First-principles data

MACE-MPA-0 (machine-learned potential) predicts that tetragonal Co$_{2}$VTaSb$_{2}$ (No. 115) has an elastic constant C44 of 45.78 GPa, a Poisson's ratio (Hill average) of 0.339, a longitudinal speed of sound in a polycrystal of 5.001 km/s, a transverse speed of sound in a polycrystal of 2.469 km/s and an elastic Debye temperature of 320.6 K. GGA-PBEsol gives Hg7S2Se3Te2 (R3m) an elastic constant C44 of 11.81 GPa, a Poisson's ratio (Hill average) of 0.372, a longitudinal speed of sound in a polycrystal of 2.926 km/s, a transverse speed of sound in a polycrystal of 1.319 km/s and an elastic Debye temperature of 143.5 K. PET-OMAD-S (machine-learned potential) predicts that hexagonal Ni$_{2}$Mo (No. 191) has an elastic constant C44 of 52.15 GPa, a Poisson's ratio (Hill average) of 0.347, a longitudinal speed of sound in a polycrystal of 5.976 km/s, a transverse speed of sound in a polycrystal of 2.894 km/s and an elastic Debye temperature of 423.8 K. PET-MAD-S 1.6 (machine-learned potential) gives MgCd2ZnTe4 (I-4) an elastic constant C44 of 21.73 GPa, a Poisson's ratio (Hill average) of 0.325, a longitudinal speed of sound in a polycrystal of 3.421 km/s, a transverse speed of sound in a polycrystal of 1.740 km/s and an elastic Debye temperature of 181.0 K. GGA-PBEsol predicts that trigonal CuSrO$_{6}$I (No. 149) has an elastic constant C44 of 40.94 GPa, a largest spin moment on one atom of 0.916 μB, a Poisson's ratio (Hill average) of 0.297, a longitudinal speed of sound in a polycrystal of 5.471 km/s, a transverse speed of sound in a polycrystal of 2.938 km/s and an elastic Debye temperature of 409.4 K. HSE06 hybrid DFT predicts that tetragonal AuAgTi (No. 107) has an elastic constant C44 of 58.15 GPa and a largest spin moment on one atom of 0.817 μB. PET-OMat-S (machine-learned potential) gives Sc3RuAg2 (P4/mmm) an elastic constant C44 of 43.55 GPa, a Poisson's ratio (Hill average) of 0.316, a longitudinal speed of sound in a polycrystal of 4.674 km/s, a transverse speed of sound in a polycrystal of 2.424 km/s and an elastic Debye temperature of 302.6 K. GGA-PBEsol predicts that YSn2N3 (P-3m1) has an elastic constant C44 of 44.64 GPa, a Poisson's ratio (Hill average) of 0.341, a longitudinal speed of sound in a polycrystal of 5.557 km/s, a transverse speed of sound in a polycrystal of 2.731 km/s and an elastic Debye temperature of 377.1 K. HSEsol predicts that cubic CuYCaSi (No. 216) has an elastic constant C44 of 48.58 GPa, a Poisson's ratio (Hill average) of 0.237, a longitudinal speed of sound in a polycrystal of 5.321 km/s, a transverse speed of sound in a polycrystal of 3.125 km/s and an elastic Debye temperature of 373.2 K. MACE-MPA-0 (machine-learned potential) predicts that Zr4TiIn (P4/mmm) has an elastic constant C44 of 58.97 GPa, a Poisson's ratio (Hill average) of 0.359, a longitudinal speed of sound in a polycrystal of 4.622 km/s, a transverse speed of sound in a polycrystal of 2.170 km/s and an elastic Debye temperature of 259.6 K. PET-OMat-S (machine-learned potential) gives rhombohedral SrAsH (No. 160) an elastic constant C44 of 26.00 GPa, a Poisson's ratio (Hill average) of 0.260, a longitudinal speed of sound in a polycrystal of 3.807 km/s, a transverse speed of sound in a polycrystal of 2.169 km/s and an elastic Debye temperature of 253.8 K. PET-OMat-S (machine-learned potential) gives tetragonal Al$_{5}$CoTi (No. 123) an elastic constant C44 of 68.56 GPa, a Poisson's ratio (Hill average) of 0.231, a longitudinal speed of sound in a polycrystal of 7.326 km/s, a transverse speed of sound in a polycrystal of 4.335 km/s and an elastic Debye temperature of 574.9 K. PET-OMAD-S (machine-learned potential) gives Nb3C2 (R3m) an elastic constant C44 of 9.23 GPa, a Poisson's ratio (Hill average) of 0.405, a longitudinal speed of sound in a polycrystal of 5.779 km/s, a transverse speed of sound in a polycrystal of 2.307 km/s and an elastic Debye temperature of 332.8 K. When GaCuSe2 (chalcopyrite, I-42d) at ambient pressure is measured, the Debye temperature is 262 K (low-temperature limit, T to 0 K). PET-OMAD-S (machine-learned potential) predicts that chalcopyrite GaCuSe$_{2}$ (at 0.5 GPa) has an elastic constant C44 of 38.28 GPa, a Poisson's ratio (Hill average) of 0.326, a longitudinal speed of sound in a polycrystal of 4.321 km/s, a transverse speed of sound in a polycrystal of 2.194 km/s and an elastic Debye temperature of 264.0 K. PET-MAD-S 1.6 (machine-learned potential) gives CaPdTe (P-6m2) an elastic constant C44 of 18.79 GPa, a Poisson's ratio (Hill average) of 0.318, a longitudinal speed of sound in a polycrystal of 4.079 km/s, a transverse speed of sound in a polycrystal of 2.106 km/s and an elastic Debye temperature of 241.3 K. PET-OMAD-S (machine-learned potential) predicts that hexagonal Au$_{2}$ScCdSi$_{2}$ (No. 187) has an elastic constant C44 of 37.93 GPa, a Poisson's ratio (Hill average) of 0.318, a longitudinal speed of sound in a polycrystal of 4.170 km/s, a transverse speed of sound in a polycrystal of 2.156 km/s and an elastic Debye temperature of 276.5 K. GGA-PBEsol predicts that rhombohedral CoNaF$_{6}$ (No. 148) has an elastic constant C44 of 12.06 GPa, a Poisson's ratio (Hill average) of 0.238, a longitudinal speed of sound in a polycrystal of 2.490 km/s, a transverse speed of sound in a polycrystal of 1.460 km/s and an elastic Debye temperature of 202.9 K. MACE-MPA-0 (machine-learned potential) predicts that tetragonal MnLaBaO$_{4}$ (No. 107) has an elastic constant C44 of 53.29 GPa, a Poisson's ratio (Hill average) of 0.276, a longitudinal speed of sound in a polycrystal of 4.845 km/s, a transverse speed of sound in a polycrystal of 2.694 km/s and an elastic Debye temperature of 361.6 K. MACE-MPA-0+D3(BJ) (machine-learned potential) predicts that trigonal Ga$_{2}$In$_{3}$ScN$_{6}$ (No. 156) has an elastic constant C44 of 38.88 GPa, a Poisson's ratio (Hill average) of 0.324, a longitudinal speed of sound in a polycrystal of 5.674 km/s, a transverse speed of sound in a polycrystal of 2.893 km/s and an elastic Debye temperature of 400.4 K. PET-OMAD-S (machine-learned potential) predicts that rhombohedral In$_{2}$LaNaBr$_{6}$ (No. 146) has an elastic constant C44 of 7.94 GPa, a Poisson's ratio (Hill average) of 0.356, a longitudinal speed of sound in a polycrystal of 2.552 km/s, a transverse speed of sound in a polycrystal of 1.208 km/s and an elastic Debye temperature of 123.2 K. DFT-LDA predicts that tetragonal ordered InP$_{0.25}$As$_{0.75}$ (No. 121) has an elastic constant C44 of 39.28 GPa, a Poisson's ratio (Hill average) of 0.299, a Vickers hardness (empirical estimate) of 4.425 GPa, a longitudinal speed of sound in a polycrystal of 4.286 km/s, a transverse speed of sound in a polycrystal of 2.295 km/s and an elastic Debye temperature of 255.4 K. MACE-MPA-0 (machine-learned potential) gives rhombohedral Al$_{3}$CuSc$_{2}$ (No. 166) an elastic constant C44 of 63.61 GPa, a Poisson's ratio (Hill average) of 0.228, a longitudinal speed of sound in a polycrystal of 7.103 km/s, a transverse speed of sound in a polycrystal of 4.216 km/s and an elastic Debye temperature of 536.9 K. EAM (force field) predicts that PdAuCu (I4mm) (remark: doubtful: it relaxed to a cell whose proportions differ from the given one's by over 8%) has an elastic constant C44 of 66.19 GPa, a Poisson's ratio (Hill average) of 0.383, a longitudinal speed of sound in a polycrystal of 3.829 km/s, a transverse speed of sound in a polycrystal of 1.669 km/s and an elastic Debye temperature of 229.5 K. PET-MAD-S 1.6 (machine-learned potential) predicts that Al3PAs2 (I-4m2) has an elastic constant C44 of 55.10 GPa, a Poisson's ratio (Hill average) of 0.252, a Vickers hardness (empirical estimate) of 6.377 GPa, a longitudinal speed of sound in a polycrystal of 6.231 km/s, a transverse speed of sound in a polycrystal of 3.590 km/s and an elastic Debye temperature of 422.9 K. PET-OMat-S (machine-learned potential) gives HgIn4As4Se (R3m) an elastic constant C44 of 20.36 GPa, a Poisson's ratio (Hill average) of 0.288, a longitudinal speed of sound in a polycrystal of 3.678 km/s, a transverse speed of sound in a polycrystal of 2.008 km/s and an elastic Debye temperature of 214.8 K. PET-OMat-S (machine-learned potential) predicts that TaNi6Ga (P-6m2) has an elastic constant C44 of 57.79 GPa, a Poisson's ratio (Hill average) of 0.335, a longitudinal speed of sound in a polycrystal of 5.321 km/s, a transverse speed of sound in a polycrystal of 2.653 km/s and an elastic Debye temperature of 388.4 K. PET-OMat-S (machine-learned potential) predicts that tetragonal ordered Zr$_{4}$Al$_{0.5}$Ga$_{0.5}$ (No. 83) has an elastic constant C44 of 53.04 GPa, a Poisson's ratio (Hill average) of 0.333, a longitudinal speed of sound in a polycrystal of 4.485 km/s, a transverse speed of sound in a polycrystal of 2.243 km/s and an elastic Debye temperature of 269.4 K. MACE-MPA-0 (machine-learned potential) predicts that rhombohedral NiTi$_{3}$Ta$_{2}$ (No. 166) has an elastic constant C44 of 53.74 GPa, a Poisson's ratio (Hill average) of 0.324, a longitudinal speed of sound in a polycrystal of 4.612 km/s, a transverse speed of sound in a polycrystal of 2.355 km/s and an elastic Debye temperature of 311.9 K. MACE-MPA-0 (machine-learned potential) gives trigonal CuAu$_{2}$Pt$_{3}$ (No. 164) an elastic constant C44 of 28.49 GPa, a Poisson's ratio (Hill average) of 0.387, a longitudinal speed of sound in a polycrystal of 3.817 km/s, a transverse speed of sound in a polycrystal of 1.639 km/s and an elastic Debye temperature of 219.7 K. SevenNet-0 (machine-learned potential) predicts that Rb2CdF4 (I4/mmm) has an elastic constant C44 of 13.18 GPa, a Poisson's ratio (Hill average) of 0.304, a longitudinal speed of sound in a polycrystal of 3.643 km/s, a transverse speed of sound in a polycrystal of 1.933 km/s and an elastic Debye temperature of 234.9 K. MACE-MPA-0 (machine-learned potential) gives tetragonal ordered HfIn$_{0.5}$Al$_{0.5}$ (No. 119) an elastic constant C44 of 54.72 GPa and a Poisson's ratio (Hill average) of 0.316. r2SCAN meta-GGA predicts that rhombohedral AlF$_{3}$ has an elastic constant C44 of 89.23 GPa, a highest zone-centre vibration of the computed cell of 711.5 cm⁻¹, a Poisson's ratio (Hill average) of 0.002, a longitudinal speed of sound in a polycrystal of 6.584 km/s, a transverse speed of sound in a polycrystal of 4.652 km/s and an elastic Debye temperature of 681.6 K.